Calculations on a (100) film of CdHgS2 (about 10 Å thick ({110} on the underlying cubic axes), with Te for the outermost S) with HSE yield a theoretical electronic band gap of 1.29 eV.
Calculations on monoclinic Fe3Pd4Ni (C2/m) with LDA yield a density of states within about 0.4 eV of the Fermi energy of 0.900 states/eV per atom, a spin polarization near EF of -58.89 % and a maximum site-projected spin moment of 3.034 μB.